At the r²SCAN+rVV10 level, monoclinic Pu₂LaTl₃S₆ (C2/m) shows a largest spin moment within a sphere of 4.71 μB. At the r²SCAN level, Ta5VC6 (C2/m) shows a largest spin moment within a sphere of 1.09 μB. At the r²SCAN level, rhombohedral Ir₃Fe₂ (R-3m) shows a largest spin moment within a sphere of 3.08 μB. At the r²SCAN level, EuZn2Sn2 (P21/m) shows a largest spin moment within a sphere of 6.92 μB. According to r²SCAN, tetragonal Mn₁₂La (I-4m2) has a largest spin moment within a sphere of 3.81 μB and a best other order less best altermagnet of -17 meV per magnetic atom. At the r²SCAN+rVV10 level, rhombohedral WNb₂Se₄S₂ (R3m) shows a largest spin moment within a sphere of 0.49 μB. At the r²SCAN level, orthorhombic Sn₂Ga₂La₃ (Immm) shows a largest spin moment within a sphere of 0.18 μB. At the r²SCAN+rVV10 level, FrAgPuSe3 (Cmcm) shows a largest spin moment within a sphere of 4.29 μB and a best other order less best altermagnet of -20 meV per magnetic atom. According to r²SCAN, hexagonal Pd₁₂FeTi₃ (P-6m2) has a largest spin moment within a sphere of 3.65 μB. According to r²SCAN+U+rVV10, trigonal MnS₂O₆F₂ (P-3) has a largest spin moment within a sphere of 4.29 μB. At the r²SCAN+U+rVV10 level, monoclinic ZrCuI₆ (C2) shows a largest spin moment within a sphere of 0.28 μB. According to r²SCAN, YCo5P3 (Pnma) has a largest spin moment within a sphere of 1.42 μB and a best other order less best altermagnet of -0.8 meV per magnetic atom. At the r²SCAN level, hexagonal NiSe (P63/mmc) shows a largest spin moment within a sphere of 1.13 μB, a mean spin splitting in the top 1 eV of filled states of 0.215 eV, a mean spin splitting in the bottom 1 eV of empty states of 0.15 eV and a best other order less best altermagnet of 107 meV per magnetic atom. At the r²SCAN+rVV10 level, monoclinic MnCsS₂ (C2/m) shows a largest spin moment within a sphere of 3.19 μB. According to r²SCAN+rVV10, tetragonal Bi₂AgBa₇O₂ (I4/mmm) has a largest spin moment within a sphere of 0.34 μB. At the r²SCAN level, orthorhombic Mn₃MoW₂B₄ (Amm2) shows a largest spin moment within a sphere of 2.44 μB. At the r²SCAN level, hexagonal AlMn₃Ta₂ (P6₃/mmc) shows a largest spin moment within a sphere of 2.56 μB. At the r²SCAN+U level, Ba3Cu2O4Cl2 (Pmma) shows a largest spin moment within a sphere of 0.60 μB and a best other order less best altermagnet of -8.7 meV per magnetic atom. According to r²SCAN+U, orthorhombic FeZnMg₁₄O₁₆ (Pmmm) has a largest spin moment within a sphere of 3.43 μB. At the r²SCAN level, monoclinic AmBaF₅ (C2/c) shows a largest spin moment within a sphere of 5.46 μB. At the r²SCAN level, monoclinic AlPd₄Mn (C2/m) shows a largest spin moment within a sphere of 4.06 μB. According to r²SCAN+U+rVV10, monoclinic MnCaTlCl₅ (C2/c) has a largest spin moment within a sphere of 4.35 μB. According to r²SCAN+U+rVV10, trigonal NpCu₂Cs₃Cl₉ (P-3m1) has a largest spin moment within a sphere of 2.91 μB. Measurements on FeSn2 (I4/mcm) find an ordered moment of 1.6 μB (tetragonal, for Fe, neutron diffraction). At the r²SCAN level, FeSn2 (I4/mcm) shows a largest spin moment within a sphere of 2.50 μB. At the r²SCAN+U level, Sr2YNpO6 (P21/c) shows a largest spin moment within a sphere of 1.84 μB and a best other order less best altermagnet of -0.6 meV per magnetic atom. At the r²SCAN level, monoclinic Co₂UGe₂ (C2/m) shows a largest spin moment within a sphere of 2.04 μB. According to r²SCAN, Sc3WMn8 (P1) has a largest spin moment within a sphere of 3.44 μB. At the r²SCAN level, orthorhombic Ga₅Co₆Zr (Cmmm) shows a largest spin moment within a sphere of 0.93 μB. According to r²SCAN+rVV10, monoclinic Bi₂Co₃Se₂ (C2/m) has a largest spin moment within a sphere of 1.32 μB. At the r²SCAN level, Mn3RuIr12 (P4/mmm) shows a largest spin moment within a sphere of 3.46 μB. At the r²SCAN level, tetragonal Al₅Rh₄Fe (P4/mmm) shows a largest spin moment within a sphere of 0.40 μB. According to r²SCAN, orthorhombic Rh₄RuNi (Pmmm) has a largest spin moment within a sphere of 0.91 μB.